Ru$_{4}$CoAl$_{5}$ [#123]
functional: DFT (r2SCAN)
room-temperature resistivity: 9.3 μΩ·cm

Nb$_{2}$C [#58]
functional: DFT (r2SCAN)
room-temperature resistivity: 21.0 μΩ·cm
lab value: Nb2C (hcp, P63/mmc): resistivity 65 μΩ cm (298 K)

Ir$_{7}$Cu [#225], in the unit cell of Pt$_{7}$Cu
functional: DFT (r2SCAN)
room-temperature resistivity: 20.8 μΩ·cm

Zr$_{3}$N$_{2}$S [#194]
functional: DFT (PBEsol)
room-temperature resistivity: 33.9 μΩ·cm

Sc2TeSe [P-6m2], +1.5% uniaxial strain along [0001]
functional: DFT (PBEsol)
room-temperature resistivity: 46.1 μΩ·cm

Zr2ZnC [R-3m]
functional: DFT (r2SCAN)
room-temperature resistivity: 24.8 μΩ·cm

Pt, +3% strain applied along the [001] axis
functional: DFT (PBEsol)
room-temperature resistivity: 8.2 μΩ·cm
lab value: unstrained Pt (Fm-3m): resistivity 10.6 μΩ cm (bulk)

IrPt$_{2}$ [#164]
functional: DFT (r2SCAN)
room-temperature resistivity: 11.0 μΩ·cm

Co$_{2}$AgAl$_{3}$ [#123]
functional: DFT (PBEsol)
room-temperature resistivity: 11.3 μΩ·cm

CaYRh$_{2}$ [#225]
functional: DFT (r2SCAN)
room-temperature resistivity: 3.9 μΩ·cm

Sr2CuNi2 [Immm]
functional: DFT (PBEsol)
room-temperature resistivity: 17.9 μΩ·cm

Ta$_{3}$WSi$_{2}$ [#42]
functional: DFT (PBEsol)
room-temperature resistivity: 45.9 μΩ·cm

Pt$_{2}$CuAl [#139]
functional: DFT (PBEsol)
room-temperature resistivity: 4.2 μΩ·cm

SrZrAu$_{2}$Zn$_{2}$ [#164]
functional: DFT (r2SCAN)
room-temperature resistivity: 39.8 μΩ·cm

Ba2TiTaO6 [P4/mmm]
functional: DFT (PBEsol)
room-temperature resistivity: 16.0 μΩ·cm

CuAl$_{7}$ [#69], in the unit cell of AgAl$_{7}$
functional: DFT (r2SCAN)
room-temperature resistivity: 6.3 μΩ·cm

LaMg$_{2}$Ag$_{4}$ [#139], in the unit cell of SrMg$_{2}$Ag$_{4}$
functional: DFT (r2SCAN)
room-temperature resistivity: 21.1 μΩ·cm

Mg$_{2}$RhAu$_{4}$ [#139]
functional: DFT (r2SCAN)
room-temperature resistivity: 12.9 μΩ·cm

InCuSb [#216]
functional: DFT (PBEsol)
remark: doubtful: two programs disagree under PBEsol
room-temperature resistivity: 10.9 μΩ·cm

Mo2Ge [I4/mmm]
functional: DFT (PBEsol)
room-temperature resistivity: 35.0 μΩ·cm

NbMo2RuN4 [P3m1]
functional: DFT (PBEsol)
room-temperature resistivity: 55.9 μΩ·cm

SrAg [#221], in the unit cell of SrMg
functional: DFT (PBEsol)
room-temperature resistivity: 44.4 μΩ·cm

MgY3O [Pm-3m]
functional: DFT (PBEsol)
room-temperature resistivity: 29.2 μΩ·cm

SrPt$_{2}$ZnIn [#119]
functional: DFT (r2SCAN)
room-temperature resistivity: 11.9 μΩ·cm